{"formula": "Co(0001) + 19.0 Cl/nm² (adsorbed on the bare surface)", "case": "periodic surface cell, 0.63 nm² in area", "xc": "r2SCAN+rVV10", "remark": "a lower structure may exist; a rebuilt layer, which a real surface needn't reach; from a provisional projection", "mean ICOHP of the intact Co–Co back bonds before modification, for surface Co bonded to 2 Cl of the added atoms [eV]": -1.25, "ICOHP_avg,after of retained Co–Co back bonds for surface Co coordinated by 2 added Cl [eV]": -1.15}